| crystal | case | functional | remark | ⁷¹Ga QCC (C_Q) [MHz] |
|---|---|---|---|---|
| amorphous InGaZnO4 (cooled at 3 K/ps) | Ga atom (bonded to 4 O at 1.80 to 1.92 Å), defect-free, quenched sample 1 | LAK on r²SCAN geometries | such values missed their lab check; a learned potential made the glass | 19.7 |